K2FeSe2 (space group Ibam) / HSE06 / calculated bandgap energy 1.84 eV
Na3PO3Se (space group R3c) / r²SCAN / calculated bandgap energy 4.30 eV
Sr(SH)2 (space group P-3m1) / HSE06 / calculated bandgap energy 4.56 eV
NbCo2B2 (space group P21/m) / r²SCAN / calculated bandgap energy 0.00 eV